At the r²SCAN level, the (C<sub>O</sub> + La<sub>Hf</sub>) complex in monoclinic HfO<sub>2</sub> (on the O site with 3 Hf neighbours at a mean 2.08 Å, net spin 1 μB at charge +2 and 2 μB at charge +1, in a metastable form at charge +2) (remark: it has rearranged away from the named sites; one charge is never the lowest (negative U); this method missed its lab check) shows a charge-state transition level (+/2+) referenced to the VBM of 1.59 eV and a charge-state transition level (+/2+) under the CBM of 2.99 eV. At the r2SCAN ΔSCF on r2SCAN+rVV10 geometries level, an F atom (bonded to C of the surface) of reacted ClF3 (split into ClF (with no bond to the surface), CH3F (with CH3 from the slab, with no bond to the surface) and F (on Si)) on α-cristobalite SiO2(101) with 4.9 Si-CH3 per nm² (coverage 0.61 per nm²) (remark: not checked against measurements; other products may be lower) shows a F 1s core-electron binding-energy shift relative to molecular ClF<sub>3</sub> in the gas phase, F bound to Cl, mean over 3 atoms of -1.72 eV, an initial-state contribution to the F 1s core-level shift relative to F bonded to Cl in gaseous ClF<sub>3</sub>, a mean over 3 such atoms of -2.03 eV and a CLS_FS of F 1s with respect to F bonded to Cl in gaseous ClF<sub>3</sub>, a mean over 3 such atoms of 0.31 eV.